First-principles data

## S₂WZr (Pmm2, No. 25), selenium substitutional on sulfur (next to 4 W and 2 Zr), with 25% selenium
TPSS results
density of states within about 0.4 eV of the Fermi level: 0.629 states/eV per atom

## NbS₂ScSe₂ (P3m1, No. 156)
LDA results
remark: doubtful
density of states within about 0.4 eV of the Fermi level: 0.723 states/eV per atom

## CHfNNb (P3m1, No. 156)
LDA results
density of states within about 0.4 eV of the Fermi level: 0.199 states/eV per atom

## Co₃Fe₄Pd (Im3̄m, No. 229)
LDA results
remark: doubtful
density of states within about 0.4 eV of the Fermi level: 1.015 states/eV per atom
spin polarisation near the Fermi level: -67.76 %

## Si₈TaTiZr₂ (C222, No. 21)
LDA results
density of states within about 0.4 eV of the Fermi level: 0.261 states/eV per atom

## In4GaSb5 (Cm), Pb substituting for In (site 3 of 4), 1 in 12
RPBE results
remark: doubtful
density of states within about 0.4 eV of the Fermi level: 0.110 states/eV per atom

## BiIn (P4/nmm, No. 129), germanium substitutional on indium, with 6.25% germanium
LDA results
density of states within about 0.4 eV of the Fermi level: 0.349 states/eV per atom

## Mo₂N₃Ta (Pmm2, No. 25)
rev-vdW-DF2 results
density of states within about 0.4 eV of the Fermi level: 0.445 states/eV per atom

## FeIn₂MnO₆ (P6̄m2, No. 187)
LDA results
density of states within about 0.4 eV of the Fermi level: 0.173 states/eV per atom
spin polarisation near the Fermi level: -15.27 %
largest spin moment on one atom: 4.070 μB

## S₂TaTe₂W, isolated sheet
MS2 results
density of states within about 0.4 eV of the Fermi level: 0.505 states/eV per atom

## blue gold (AuIn₂), silicon substitutional on indium, 1/16 substitution
r2SCAN results
density of states within about 0.4 eV of the Fermi level: 0.312 states/eV per atom

## MgSe₂Zn (P4/mmm, No. 123), chlorine substitutional on selenium (next to 4 Mg and 2 Zn), 1/16 substitution
revPBE results
density of states within about 0.4 eV of the Fermi level: 0.050 states/eV per atom

## CoWMo2Si8 (Immm)
PBEsol results
density of states within about 0.4 eV of the Fermi level: 0.308 states/eV per atom
shear modulus (Hill average): 141.4 GPa
Young's modulus (Hill average): 346.9 GPa
highest zone-centre vibration of the computed cell: 437.5 cm⁻¹

## AlIn₂Y (P4/mmm, No. 123)
optB88-vdW results
density of states within about 0.4 eV of the Fermi level: 0.419 states/eV per atom

## C₂TiW (R3̄m, No. 166)
LAK results
density of states within about 0.4 eV of the Fermi level: 0.309 states/eV per atom

## CsCl-type RuSi (Pm3̄m, No. 221), neutral interstitial carbon, 32-site supercell
PBE results
remark: doubtful
density of states within about 0.4 eV of the Fermi level: 0.277 states/eV per atom

## O₆Sr₂TaV (P4/mmm, No. 123)
r2SCAN results
density of states within about 0.4 eV of the Fermi level: 0.153 states/eV per atom
spin polarisation near the Fermi level: 97.78 %
largest spin moment on one atom: 1.771 μB

## MoNb₂Se₈W (Pmm2, No. 25), neutral niobium vacancy (site 1 of 2), 24-site supercell
rev-vdW-DF2 results
density of states within about 0.4 eV of the Fermi level: 0.492 states/eV per atom

## Sc2CO (R-3m), neutral C vacancy, 28-atom cell
r2SCAN results
density of states within about 0.4 eV of the Fermi level: 0.182 states/eV per atom

## NbS₃SeTa (P3m1, No. 156), aluminum substitutional on niobium, 1/4 substitution
PBE results
density of states within about 0.4 eV of the Fermi level: 0.557 states/eV per atom

## Sr2ZrRuO6 (I4/m)
PBEsol results
density of states within about 0.4 eV of the Fermi level: 0.295 states/eV per atom
spin polarisation near the Fermi level: -59.89 %
largest spin moment on one atom: 1.388 μB

## C₅HfTa₃W (Cm, No. 8)
rev-vdW-DF2 results
density of states within about 0.4 eV of the Fermi level: 0.326 states/eV per atom

## CoNiSi4 (R-3m), In substituting for Si (10-fold site), 1 in 16
PBE results
density of states within about 0.4 eV of the Fermi level: 0.250 states/eV per atom

## NbO₂ (C2/m, No. 12)
PBE results
density of states within about 0.4 eV of the Fermi level: 0.309 states/eV per atom

## I₂PPd₁₆Sb (I4̄, No. 82)
PBE results
density of states within about 0.4 eV of the Fermi level: 0.546 states/eV per atom
energy of mixing from Pd8PI and Pd8SbI in the P-4 structure: 6.270 meV/atom

## CGeSi₂ (P3m1, No. 156), neutral interstitial lithium, 32-site supercell
PBE+D3(BJ) results
density of states within about 0.4 eV of the Fermi level: 0.201 states/eV per atom

## LiO₄Ti₂ (Imm2, No. 44), molybdenum substitutional on titanium (site 2 of 2), 1/10 substitution
r2SCAN results
density of states within about 0.4 eV of the Fermi level: 0.158 states/eV per atom
spin polarisation near the Fermi level: -20.81 %
net spin moment of the cell: 1.109 μB
largest spin moment on one atom: 0.911 μB

## PtTe (R3̄m, No. 166)
PBE+D3(BJ) results
density of states within about 0.4 eV of the Fermi level: 0.455 states/eV per atom

## C₂SiTa (P3m1, No. 156), phosphorus substitutional on carbon (site 5 of 6), 1/18 substitution
PBEsol results
density of states within about 0.4 eV of the Fermi level: 0.333 states/eV per atom

## Ba₂FeMnO₆ (P4/mmm, No. 123)
r2SCAN results
density of states within about 0.4 eV of the Fermi level: 0.159 states/eV per atom
spin polarisation near the Fermi level: 52.62 %
largest spin moment on one atom: 3.155 μB

## C₃GeSi₄ (P4̄3m, No. 215), neutral carbon on the silicon site, 32-site supercell
LDA results
remark: doubtful
density of states within about 0.4 eV of the Fermi level: 0.098 states/eV per atom

## NbSe₈W₃ (P6̄m2, No. 187), arsenic substitutional on selenium (site 2 of 4), 1/24 substitution
optB88-vdW results
density of states within about 0.4 eV of the Fermi level: 0.350 states/eV per atom